Calculated properties

* Mg5Ca7Te4O24 (P-4): r2SCAN cell volume per atom 11.6 A^3/atom
* CuMgP (Pnma): r2SCAN+rVV10 (remark: without LO-TO splitting) highest phonon wavenumber at q = 0 (without LO–TO splitting) 342 1/cm